Computed values

compound  case  theory  remark  result
a-SiO2 functionalized with OH at 4.1 groups/nm²  Si atom (in a molecule with no bond to the surface; bonded to 3 H and N) of intact adsorbed SiH3(NiPr2), coverage 0.69 × 10¹⁴ cm⁻²  PBEsol ΔSCF on r2SCAN+rVV10 geometries  not checked against measurements; one small patch, and a learned potential made the glass; the surface is metastable, as it has a lower form; at best metastable, as a reacted form is lower  Si 2p3/2 core-level shift with respect to gaseous SiH3(NiPr2) (its Si bound to 3 H and N) 0.36 eV
Ru(0001) with one hcp-bound O atom per four top-layer Ru atoms (2×2 periodicity)  Si atom (in HISi; bonded to H and I, and to O and Ru of the surface) of reacted SiH2I2 (split into HISi (on O and Ru), H (on Ru) and I (on Ru)), coverage 0.99 × 10¹⁴ cm⁻²  r2SCAN ΔSCF on r2SCAN+rVV10 geometries  not checked against measurements; other products may be lower  work-function-corrected Si 2p3/2 BE shift (adsorbate-free surface Φ added) relative to Si coordinated by 2 H and 2 I in gas-phase SiH2I2 -2.79 eV; initial-state component of the Si 2p3/2 chemical shift with respect to silicon bonded to 2 hydrogen and 2 iodine atoms in gaseous SiH2I2, after adding the work function of the surface before adsorption -0.37 eV; final-state (screening) part of the Si 2p3/2 shift (relative to Si bonded to 2 H and 2 I in gaseous SiH2I2, after adding the adsorbate-free surface's work function) -2.42 eV
clean amorphous Al2O3  Si atom (in Cl2Si; bonded to 2 Cl, and to 2 O of the surface) of reacted SiCl4 (split into Cl2Si (on O) and 2 × Cl (on Al)), coverage 0.90 × 10¹⁴ cm⁻²  HSE06 ΔSCF on r2SCAN+rVV10 geometries  not checked against measurements; one small patch, and a learned potential made the glass; other products may be lower  Si 2p3/2 chemical shift referenced to the silicon atom bonded to 4 Cl in the free SiCl4 molecule -0.49 eV